{"compound": "Cl-terminated α-cristobalite SiO2(101) (4.9 Cl nm⁻²)", "system": "etch step (*O)2SiCl2 + HCl(g) + H2O(g) → (*O)SiCl3 + *OH + H2O(g) (HCl breaking the Si-O back bond, with H2O as the proton's relay; once the site has reacted with 1 HCl), 1.63 nm² cell", "method": "rev-vdW-DF2//r2SCAN+rVV10", "remark": "r2SCAN+rVV10 missed its lab check on barriers", "activation barrier (from the adsorbed state) [eV]": 1.46, "transition-state energy (relative to the separated reactants) [eV]": 0.87, "reverse barrier (from the adsorbed products) [eV]": 0.61, "overall barrier (largest rise from any state to a later one, desorption included) [eV]": 1.46}
{"compound": "(111)-oriented germanium in which every top surface atom carries one H atom", "system": "etch step (*Ge)Si(OH)3 + HCl(g) → *GeH + SiCl(OH)3(g) (HCl breaking the last Si-Ge back bond), 1.25 nm² cell", "method": "RPBE//r2SCAN+rVV10", "remark": "r2SCAN+rVV10 missed its lab check on barriers", "activation barrier (from the adsorbed state) [eV]": 1.37, "transition-state energy (relative to the separated reactants) [eV]": 1.31, "reverse barrier (from the adsorbed products) [eV]": 2.00}